Calculated properties

Pt2S3 (Cmmm) / r²SCAN+D4 / bulk modulus: 131 GPa
pilsenite (Bi4Te3) (R-3m) / r²SCAN+rVV10 / bulk modulus: 36 GPa
Ba1 Ge2 Y1 Zn2 (P6_3/mmc, #194) / DFT (r2SCAN) / bulk modulus: 63 GPa
Ac1 Al5 Cu2 (Immm, #71) / DFT (r2SCAN) / bulk modulus: 91 GPa
B1 Mo1 Nb1 (Cmcm, #63) / DFT (r2SCAN) / bulk modulus: 269 GPa
beta-K2SO4-type barium orthosilicate / DFT (r2SCAN) / bulk modulus: 80 GPa
In1 Pt1 Sr1 (Pnma, #62) / DFT (r2SCAN) / bulk modulus: 70 GPa
Al1 N1 Y3 (Pm-3m, #221) / DFT (r2SCAN) / bulk modulus: 93 GPa
rock-salt scandium arsenide / DFT (r2SCAN) / bulk modulus: 92 GPa
Ga2 La1 (P6/mmm, #191) / DFT-PBEsol / bulk modulus: 75 GPa
BaPdS2 (Cmcm) / r²SCAN+U / bulk modulus: 45 GPa
As1 Hg1 I6 Rb2 (Fm-3m, #225) / r²SCAN+rVV10 / bulk modulus: 23 GPa